tetragonal CdSe₄Zn₃ (P4̄m2, #115), +0.75% biaxial strain in the (110) plane
functional: DFT-HSE06
remark: without LO-TO splitting
highest zone-center phonon: 230 cm⁻¹

trigonal Bi₂O₂S (P3̄m1, #164), +2% biaxial strain in the (0001) plane, other dimensions held
functional: DFT-HSE06
remark: without LO-TO splitting
highest zone-center phonon: 389 cm⁻¹

tetragonal Au₂CaSn₂ (I4/mmm, #139)
functional: DFT-PBEsol
remark: without LO-TO splitting
highest zone-center phonon: 194 cm⁻¹

monoclinic KO₆Rb (C2/m, #12)
functional: DFT-PBEsol
remark: without LO-TO splitting
highest zone-center phonon: 1338 cm⁻¹

tetragonal Ba₂CaSr (P4mm, #99)
functional: PET-MAD-S 1.6 (machine-learned potential)
remark: without LO-TO splitting
highest zone-center phonon: 123 cm⁻¹

cubic GeInSb (P2₁3, #198)
functional: DFT-HSE06
remark: without LO-TO splitting
highest zone-center phonon: 185 cm⁻¹

tetragonal Cd₂GeTe₄ (I4̄, #82)
functional: DFT-r2SCAN
remark: without LO-TO splitting
highest zone-center phonon: 232 cm⁻¹

brookite TiO2 (Pbca), +2.25% shear strain between [100] and [001]
functional: DFT-HSE06
remark: without LO-TO splitting
highest zone-center phonon: 882 cm⁻¹
lab value: unstrained TiO2 (rutile, P42/mnm): highest zone-centre phonon 826 cm⁻¹ (Raman-active B2g mode)

trigonal BaBiGa (P3m1, #156)
functional: DFT-PBEsol
remark: without LO-TO splitting
highest zone-center phonon: 151 cm⁻¹

cubic NiRuSc₂ (Fm3̄m, #225)
functional: DFT (LDA)
remark: without LO-TO splitting
highest zone-center phonon: 277 cm⁻¹

triclinic CaLaNbO₆Zn (P1, #1)
functional: DFT-PBEsol
remark: without LO-TO splitting
highest zone-center phonon: 755 cm⁻¹

monoclinic CaN₄Sr (C2, #5)
functional: HSE03
remark: without LO-TO splitting
highest zone-center phonon: 1660 cm⁻¹